DFT results

Crystal, Space group, Case, Theory, Calculated energy gap [eV], measured
LiTiPdGa, F-43m, -, hybrid DFT (HSE06), 1.1, -
Rb2Li2ThO4, C2/m, -, DD-r2SCANH, 5.9, -
HgZn4Te5, R3m, at 1.5 GPa, DFT (LDA), 0.6, -
CsCaP, P4/nmm, -0.5% biaxial strain in the (001) plane, SCAN0, 3.2, -
ordered Sn0.25Si0.25Ge0.5, P-4m2, -1.5% biaxial strain in the (001) plane, TASK, 0.7, -
Zr5In, Cmmm, -, hybrid DFT (HSE06), 0.0, -
InGa2Al3Sb6, Pmm2, -, hybrid DFT (HSE06), 1.1, -
ordered AlAs0.5Sb0.5, P3m1, -1% biaxial strain in the (0001) plane, PBE0, 1.6, -
Li5AuO4, C2/m, -, DFT (LDA), 2.1, -
HfTaSnSe6, P3m1, -, DFT (r2SCAN), 0.0, -
MgCu2SiTe3Se, Cm, -, HISS+SOC, 1.9, -
SrGaSi, P-6m2, -, DFT (r2SCAN), 0.0, -
FeCoNiPt, Pmmm, -, HSE12s, 0.0, -
LaRhNiP2, I-4m2, -, hybrid DFT (HSE06), 0.0, -
γ-Ge3N4, Fd-3m, "+3% uniaxial strain along [111], other dimensions held", hybrid DFT (HSE06), 3.0, -
Rh4Bi4Se3S, R3, +0.8% uniaxial strain along [11-20], HISS+SOC, 0.8, -
TiCu7, Fm-3m, -, hybrid DFT (HSE06), 0.0, -
ordered Hf0.5Ti0.5Rh3, P4/mmm, -, HISS+SOC, 0.0, -
CuAu-I Ga0.5Al0.5As, -, -0.75% biaxial strain in the (100) plane, DD-r2SCANH, 1.8, -
ordered Hf0.5Ti0.5Nb4, Cmmm, -, hybrid DFT (HSE06), 0.0, -
Li3NbS4, P-43m, -, vdW-DF, 2.7, -
SiSe2, I-42d, +2.4% biaxial strain in the (001) plane, PBEsol+D3(BJ), 2.5, unstrained SiSe2 (phase not stated): band gap 2.4 eV
LuZr3N4, Pm-3m, -, hybrid DFT (HSE06), 0.0, -
K2BaSrI6, R3, -1% biaxial strain in the (0001) plane, r2SCAN0, 6.2, -
CsKAg2ZrS4, P2, +1.2% biaxial strain in the (010) plane, DD-RSH-CAM, 3.8, -
AlB2N3, P-4m2, at 4.5 GPa, hybrid DFT (HSE06), 3.5, -
AuIrO2, P63/mmc, on the lattice of AuAlO2, DFT (r2SCAN), 0.9, -
BeZnCd2S2Se2, Pm, -, AM05+U, 1.6, -
AlGaS5, I-4, -, hybrid DFT (HSE06), 2.8, -
Ge2C3, C2/m, on the lattice of Si2C3, LC-ωPBE, 6.8, -
10H-ZnS, -, -, HSEsol, 3.3, "ZnS (sphalerite, F-43m): band gap 3.6 eV"
Sr3Lu2O5Te, P4/mmm, -, DFT (r2SCAN), 2.7, -